DFT results

Within PBEsol, LaRu3SiGe in P63/mmc is found to have a DOS near E_F (about ±0.4 eV) of 0.876 states/eV per atom.

Within LDA, a neutral Al vacancy (VAl) in thallium tetrafluoroaluminate in I4/mcm (24-atom cell) (remark: doubtful) is found to have a net μ_spin per cell of 0.010 μ_B and a maximum spin magnetic moment on a single atom of 0.001 μ_B.

A freestanding sheet of platinum disulfide was studied in GFN1-xTB (tight binding), where its computed bandgap energy equals 1.50 eV.

Al2InB3Sb3As3 in Cm was studied in r²SCAN, where its ρ_calc equals 5.037 g/cc, its mean NN distance equals 2.298 Å, its lattice parameter a equals 6.760 Å, its unit-cell parameter b equals 11.75 Å, its unit-cell edge length c equals 6.935 Å and its conventional unit cell angle β equals 108.7 °.

A freestanding sheet of SSeV in P3m1 (3 layers) was studied in LDA, where its workfunction equals 5.20 eV.

A freestanding sheet of ordered SnS1.5Se0.5 in Cm (1 layer) was studied in r²SCAN (remark: doubtful), where its ionization potential equals 6.54 eV.

A neutral Al vacancy (VAl) in ordered Sc0.5Al0.5N in P3m1 (36-atom cell, from the pure elements) was studied in PBEsol, where its formation energy equals 8.84 eV.

Sc2Al3GaN6 in Cm was studied in PET-OMAD-S (machine-learned potential), where its polycrystalline transverse sound velocity equals 5.660 km/s and its Debye temperature (elastic) equals 879.9 K.

Within r²SCAN, a Sn-for-Sb substitution (SnSb) in half-Heusler CoSbZr (1 in 8) (remark: doubtful) is found to have a net μ_spin per cell of 0.413 μ_B and a maximum spin magnetic moment on a single atom of 0.051 μ_B.

Within PBE, the (11-20) face of SnTi2 in P6_3/mmc (9.4 Å film) (remark: doubtful: it includes the strain energy of another functional's geometry) is found to have an E_surf of 1.28 J m⁻².

Within PBEsol, the (11-20) face of CNNbZr in P3m1 (7.8 Å film) is found to have a DOS near E_F (about ±0.2 eV) of 0.557 states/eV per atom.

Within SevenNet-l3i5 (machine-learned potential), a neutral K vacancy (VK) in cubic potassium hexafluorosilicate (36-atom cell, from the pure elements) is found to have a formation energy of 4.91 eV.